Computed values

H at an interstitial site near the interface between HfO2/SiO2 and strained Si0.75Ge0.25(001) (in-plane lattice parameter of Si) (0.6 Å into the Si0.75Ge0.25 from interface 1, the upper (001) face of Si0.75Ge0.25 against SiO2, bonded to 2 Si at charge +1, bonded to 1 Si at charge -1) was studied in DFT-HSE06 (remark: one site in one model; its rebonding leaves an atom further out short of a bond; this method missed its lab check; includes rebonding), where its mass-weighted atomic displacement on charge capture or emission, ΔQ (+1/-1) equals 7.4 amu^½ Å.
An As atom (bonded to 3 H, and to Hf of the surface) of intact adsorbed AsH3 on monoclinic HfO2 with a fluorinated (001) face carrying bridging fluorine at an areal density of 7.6 nm⁻² (coverage 0.95 × 10¹⁴ cm⁻²) was studied in HSE06 ΔSCF on r2SCAN+rVV10 geometries (remark: not checked against measurements; one of several forms of this termination; the surface is metastable, as it has a lower form), where its As 3d5/2 chemical shift referenced to the arsenic atom bonded to 3 H in the free AsH3 molecule equals 0.04 eV.
Within RPBE ΔSCF on r2SCAN+rVV10 geometries, a Cl atom (bonded to Si; one of 2 alike) of intact adsorbed Si2Cl6 on clean W(110) surface (coverage 0.88 × 10¹⁴ cm⁻²) (remark: not checked against measurements; at best metastable, as a reacted form is lower; a charge-transfer final state, so the main line may lie higher) is found to have a Cl 2p3/2 BE shift (after adding the work function of the surface without adsorbates, reference: Cl attached to Si in Si2Cl6 vapor) of -1.16 eV.
Sb incorporated on the Te sublattice in ZnTe (zinc telluride) (q = -1, defect density 1×10²⁰ cm⁻³, without phonon-carrier scattering) was studied in PBEsol (partly with r2SCAN force constants) + T-matrix and Boltzmann transport (remark: the same calculation in r2SCAN missed its lab check on dopants that give free carriers; the defect's scattering is probably a little low; the change in the bonds probably reaches beyond the atoms calculated), where its LTC at 300 K with a 20 nm boundary MFP equals 2.76 W m-1 K-1, its LTC at 300 K with a 100 nm boundary MFP equals 5.96 W m-1 K-1 and its LTC at 300 K with a 1000 nm boundary MFP equals 12.7 W m-1 K-1.
a Si vacancy defect near the (001) Si/Si4O5N2 interface (in the silicon, 3.4 Å away from interface 1) was studied in TASK (remark: one site in one model; one charge is only metastable; a nearby site is lower; a lower state of another sort isn't counted; a broken-symmetry spin state; the same calculation in HSE06 missed its lab check), where its defect level (+1/0) above E_V of silicon equals -0.18 eV.
Within rev-vdW-DF2//r2SCAN+rVV10, the reaction Sn* + 4 F* + 2 CH3CN(g) → Sn vacancy + SnF4(CH3CN)2(g) at a top Sn atom (originally bonded to 6 F) on SnF4(001) surface (1.65 nm² supercell) (remark: not checked against measurements) is found to have an overall reaction energy, normalised to the number of atoms removed of 2.11 eV.
Within DFT-HSE06, a substitutional Sn atom neighboring a substitutional Au atom in Si (silicon) (most stable geometry for each charge state) (remark: the spin is unsure) is found to have a formation enthalpy change ΔH_f of the defect (q = -1, E_F = E_VBM) at -1.5% hydrostatic volumetric strain of 124 meV, a formation enthalpy change ΔH_f of the defect (q = -1, E_F = E_VBM) at +1.5% hydrostatic volumetric strain of -123 meV, a formation energy shift for q = -1 at E_F = E_V under -2% in-plane biaxial strain on (001), energetically preferred orientation of -58 meV, a formation energy shift for q = -1 at E_F = E_V under +2% in-plane biaxial strain on (001), energetically preferred orientation of -593 meV, a strain-induced shift in formation energy for the lowest-energy defect orientation, uniaxial stress along [110], -1% strain, q = -1, E_F = E_VBM of -150 meV and a strain-induced shift in formation energy for the lowest-energy defect orientation, uniaxial stress along [110], +1% strain, q = -1, E_F = E_VBM of -152 meV.
Within DFT-r2SCAN, a Ge dangling bond back-bonded to three Ge atoms near the GeO2/Ge(111) interface (0.8 Å on the Ge side of interface 2, E_F − E_VBM(Ge) = 0, against free H2 molecules) (remark: one site in one model; not checked against measurements) is found to have a formation energy in charge state +1, referenced to the H-passivated site of 1.18 eV, a formation energy in charge state 0, referenced to the H-passivated site of 0.79 eV and a formation energy in charge state -1, referenced to the H-passivated site of 0.76 eV.
Within ωB97M-V/C-PCM//B3LYP-D4 with no outer waters, the reaction [Cr(C2O4)(H2O)4]⁺ + C2O4²⁻ ⇌ [Cr(C2O4)2(H2O)2]⁻ + 2 H2O in aqueous solution (ligand, in any protonation state: oxalate) (remark: the same calculation in ωB97M-V/SMD missed its lab check; a structure keeps a stray imaginary mode) is found to have a log K for binding at 25 °C of 29.7.
Within binary-encounter-Bethe (BEB) theory on G0W0 levels//ωB97X-D3(BJ), gaseous Si(OMe)3(OPh) (name: trimethoxy(phenoxy)silane) (remark: not checked against measurements) is found to have a total electron-impact ionization cross section at 70 eV of 32.0 Å², a total electron-impact ionization cross section at 100 eV of 31.6 Å², a total electron-impact ionization cross section at 200 eV of 25.6 Å², a total electron-impact ionization cross section at 500 eV of 15.3 Å² and a total electron-impact ionization cross section at 1000 eV of 9.34 Å².
A C atom (in C12H9Co2O6; bonded to C and 2 Co, and to 2 Ru of the surface) of reacted dicobalt hexacarbonyl tert-butylacetylene (split into C12H9Co2O6 (on O and Ru) and H (on Ru)) on Ru(0001) surface with a 1/4 ML p(2×2) oxygen adlayer in hcp hollow sites (coverage 0.57 × 10¹⁴ cm⁻²) was studied in r2SCAN ΔSCF on r2SCAN+rVV10 geometries (remark: its lab check passed, but had no case like this; other products may be lower), where its C 1s BE (vs. E_F, one-point calibration to experiment) equals 283.92 eV.
Within DFT-HSE06, the H interstitial neighboring N incorporated on the P sublattice in GaP (gallium phosphide) (charge 0, spin 1/2, about C3v symmetry, nucleus: Ga with 1 H at 2.12 Å and 3 P at 2.33 Å, with the most spin) is found to have a Voronoi spin population of the atom of 0.316 electrons, an integrated s spin density inside the atomic PAW sphere of 0.075 electrons, a l = 1 component of the spin population in the atom's PAW sphere of 0.269 electrons and a d-orbital spin population in the atom's PAW sphere of 0.003 electrons.
a shorted capacitor of polar (Pca21) ZrO2 (001) between Mo(110) electrodes (8 cation planes thick, bcc Mo strained to fit the film, abrupt single-domain model, polarization counted from cubic fluorite, with 1/2 O removed and 1/2 N added for each outermost cation at its top interface, polarized toward the top interface, at the interface that the polarization points toward) was studied in r2SCAN+rVV10 (remark: not checked against measurements; the film reconstructed here), where its signed distance from the film's outermost cation plane to its outermost oxygen atom (outward positive) equals 0.92 Å.
Within B2GP-PLYP-D3(BJ)//ωB97X-D3(BJ), the electron-impact appearance of SnH3⁺ from gaseous SnH3(hmds), with neutral hmds and 2 e⁻ as co-products (hmds: bis(trimethylsilyl)amido) (remark: not checked against measurements) is found to have a thermodynamic threshold (T = 0 K) of 11.14 eV.
Within DFT-HSE06, Sr on Zr's site next to Ta on Zr's site in monoclinic ZrO2 in P21/c (charge -2, spin 1/2, about C1 symmetry, nucleus: Zr with 7 O at 1.99 to 2.32 Å, 3.92 Å from the atom with the most spin) is found to have a Voronoi spin population of the atom of 0.032 electrons, an integrated s spin density inside the atomic PAW sphere of 0.002 electrons and a d-orbital spin population in the atom's PAW sphere of 0.025 electrons.
An In atom (bonded to 6 O; 3.70 Å from the defect) at an O vacancy holding one H (charge -1; as H on metal; the missing O was bonded to 3 In and 1 Zn; nearest metals Zn at 1.8 Å, In at 1.9 Å, Zn at 2.0 Å, In at 2.8 Å and In at 3.7 Å) in non-crystalline In-Zn oxide of metal composition In:Zn = 1:3 was studied in HSE06 on r2SCAN geometries (remark: such values missed their lab check, which had only other elements; a learned potential made the glass; it may ionize in a larger cell; metals trap two of the electrons, and in HSE06 such forms are almost never as stable as charge +1; includes a lasting rearrangement of the glass), where its ¹¹⁵In nuclear quadrupole coupling constant (C_Q) equals 147 MHz.
An O atom (bonded to 1 Ga and 2 Zn at 1.81 to 1.96 Å) in non-crystalline Ga-Zn oxide of metal composition Ga:Zn = 1:5 (quenched sample no. 4, free of defects) was studied in HSE06 on r2SCAN geometries (remark: such values missed their lab check; a learned potential made the glass), where its oxygen-17 quadrupolar coupling C_Q equals 4.74 MHz.
Within DFT-r2SCAN, Na incorporated on the Si sublattice in Si2ON2 (disilicon dinitride oxide) in No. 36 (remark: this charge state isn't settled) is found to have a Na–O nearest-neighbour bond length for charge -1 of 2.14 Å and an off-center displacement of Na (charge state -1) of 2.26 Å.
Within DD-PBE0 on HSE06 geometries, Pd incorporated on the Zn sublattice in ZnO (zinc oxide) (charge -1, spin 1/2, about Cs symmetry, nucleus: Zn with 4 O at 1.97 to 1.98 Å, 5.05 Å from the atom with the most spin) is found to have a ⁶⁷Zn quadrupolar coupling constant C_Q of 1.26 MHz and a Voronoi spin population of the atom of 0.002 electrons.
Within BEEF-vdW on rev-vdW-DF2 geometries, an ordered monolayer of the sulfonic acid C10H5F17O3S (R-SO3H → RSO3* + ½ H2, R = 1H,1H,2H,2H-perfluorodecyl) on bare (110) surface of RuAl (2-molecule cell, 2.28 molecules/nm²) (remark: not checked against measurements; r2SCAN+rVV10's magnetism here may be an artefact) is found to have a SAM formation energy per molecule vs the unfunctionalized surface and gas-phase precursor (negative if exothermic) of -2.06 eV and a φ (uncoated substrate) of 4.92 eV.
Within HSE06-D3(BJ) on r2SCAN+rVV10 geometries, one He atom on free-standing monolayer 1H-WS2 with a vacancy of one W and three of its S neighbours (cut from the upper face) (in its physisorption well on the way out below) (remark: the defect has reconstructed, with an atom moved to another site) is found to have a computed E_gap(Γ) for a sheet supercell of 77 atoms of 1.38 eV.
Sr incorporated on the La sublattice neighboring F incorporated on the O sublattice in rhombohedral lanthanum aluminate (most stable geometry for each charge state) was studied in DFT-HSE06 (remark: rough, as the host's stress is far from linear; the supercell may bias an open shell's anisotropy; depends on the cell's size; it may have changed its form; not checked against measurements), where its thermodynamic transition level (+1/0) relative to the valence band maximum, uniaxial stress along [100] giving +1% strain, energetically preferred orientation equals 0.206 eV.
Within DFT-r2SCAN, Sc incorporated on the Hf sublattice neighboring N incorporated on the O sublattice in HfZrO4 (HZO) in No. 7 (polar orthorhombic phase, Hf and Zr in alternate (001) planes, charge +2, on the O site with 2 Hf at 2.04 to 2.13 Å and 1 Zr at 2.17 Å, atom: N with 2 O at 1.47 Å, 1 Sc at 2.09 Å and 1 Hf at 2.26 Å, part of the defect) is found to have a ground-state Bader charge of N of -0.26 e.
Within harmonic transition-state theory on r2SCAN+rVV10//rev-vdW-DF2, the reaction N2H4* → NH2NH* + H* on Ir(211) precovered with 1.6 (MeCp) per nm² (1.82 nm² cell) (remark: the same calculation in rev-vdW-DF2 missed its lab check on clean surfaces' barriers; any barrier to entering the layer is left out) is found to have a log10 γ (reaction probability per gas-phase collision with the surface, no blocking by the layer, 300 °C) of 0.0.